First-principles data

* Hg4TeSe3 (Pmn21, No. 31): r2SCAN+rVV10 E_f -0.20 eV per atom
* BaSrO2 (R-3m): evGW0 calculated bandgap 4.87 eV
* Be2ZnS3 (Fdd2, No. 43): r2SCAN+rVV10 mass density 3.13 g/cc, formation energy ΔEcp relative to the most competing phases 17 meV/atom, cohesive energy 4.25 eV per atom
* V3BaO8 (P21/m, No. 11): r2SCAN+U net magnetization 0.00 μB per atom